First-principles data

With r²SCAN+rVV10, we obtain for Gd-substituted SrHfO3 perovskite (2 Gd replacing Sr, 1 Sr vacancy, 8-f.u. cell) (most stable configuration found, stress-free, Pm symmetry) (remark: not checked against measurements) a mean bond length of Sr of 2.628 Å, a shortest bond of Sr of 2.433 Å, an effective coordination number of Sr of 7.6, a largest displacement of Sr from its ideal site of 0.26 Å, a mean bond length of Gd of 2.459 Å and a shortest bond of Gd of 2.318 Å.
Calculations on a SrZrO3-based perovskite alloy with 1 Ta on the Zr sublattice and 1 N on the O sublattice per 8 formula units (most stable of the configurations tested, unstressed, P1 space group) with r²SCAN+rVV10 (remark: not checked against measurements) yield a mean bond length of Sr of 2.686 Å, a shortest bond of Sr of 2.488 Å, an effective coordination number of Sr of 8, a largest displacement of Sr from its ideal site of 0.20 Å, a mean bond length of Zr of 2.096 Å and a shortest bond of Zr of 2.076 Å.
Calculations on La/Na co-substituted Sr5Ti4O13 (Ruddlesden-Popper phase, 1 La and 1 Na replacing Sr in 2 f.u.) (most stable of the configurations tested, unstressed, P1 space group) with r²SCAN+rVV10 (remark: not checked against measurements) yield a mean bond length of Sr of 2.698 Å, a shortest bond of Sr of 2.426 Å, an effective coordination number of Sr of 10.2, a largest displacement of Sr from its ideal site of 0.17 Å, a mean bond length of La of 2.661 Å and a shortest bond of La of 2.495 Å.